DFT results

formula & symmetry & system & functional & remark & result \\
\hline
PtPdAgAl & P4mm, no. 99 & cadmium atom occupying an aluminum lattice site, substitution level 1/8 & optB88-vdW & doubtful: it includes the strain energy of another functional's geometry & substitution energy 2.2 eV \\
La₂NiSn₄ & Amm2, no. 38 & - & SOGGA & - & density of states within about 0.2 eV of the Fermi level 0.508 states/eV per atom \\
cadmium(II) oxide & R3m, no. 160 & fluorine atom occupying an oxygen lattice site (site 1 of 3), substitution level 1/12 & HSE06 & doubtful: it includes the strain energy of another functional's geometry & substitution energy -1.1 eV \\
inverse perovskite Ti₃InN & - & yttrium atom occupying an indium lattice site, substitution level 1/8 & MACE-MPA-0 (machine-learned potential) & - & substitution energy 1.8 eV \\
LaPdCd & P-62m & (10-10) surface, 6.6 Å film & r2SCAN & - & work function 2.9 eV \\
AlGa₂N₃ & Cmc2₁, no. 36 & (100)-oriented surface, film thickness 9.5 Å & r2SCAN & - & mean distance to the nearest neighbour 1.877 Å; distance between the film's outermost nuclei 7.824 Å; shortest distance between two atoms 1.838 Å \\
UBiTe & P4/nmm & - & r2SCAN & - & density of states within about 0.4 eV of the Fermi level 0.907 states/eV per atom; spin polarisation near the Fermi level 77.15 %; largest spin moment on one atom 2.691 μB \\
KZnSb & P6̄m2, no. 187 & (112̄0)-oriented surface, film thickness 4.5 Å & optPBE-vdW & - & electron affinity 2.6 eV \\
BaNb4O6 & P4/mmm & - & PBEsol+DMFT & - & largest lasting moment of a d shell in the paramagnet 0.133 μB; largest instantaneous moment of a d shell 1.545 μB \\
Hf2NiSi2 & P4/mbm & - & mBEEF & - & density of states within about 0.2 eV of the Fermi level 0.370 states/eV per atom \\
Co4Ni3 & Immm & (110) surface, 10.0 Å film & EAM (force field) & - & surface energy 2.8 J/m2 \\
Ba₂CuP₂O₈ & - & thin (001)-oriented layer, thickness ~13 Å, Se replacing the outermost O atoms & HSE06 & - & largest spin moment on one atom 0.728 μB \\
BaPtBiO₆ & P312, no. 149 & - & r2SCAN & - & lattice constant a 5.446 Å; lattice constant c 5.762 Å \\
Sr₂ZrAlO₆ & Fm3̄m, no. 225 & neutral zirconium vacancy, pure-element reservoirs, 40-atom supercell & r2SCAN & - & defect formation energy 18.1 eV \\
3R-LaCuO₂ & - & bismuth atom occupying a copper lattice site, substitution level 1/8 & TASK & doubtful: the result may have an error that comes from the set-up or the analysis & largest spin moment on one atom 0.727 μB \\
CuIn₂S₂Se₂ & C2, no. 5 & arsenic atom occupying a selenium lattice site, substitution level 1/10 & HSE06 & - & substitution energy 0.4 eV \\